Simulation summary

formula, space group, method, average volume per atom [Å³/atom]
Ga3O4, Fd-3m, r²SCAN+rVV10, 10.8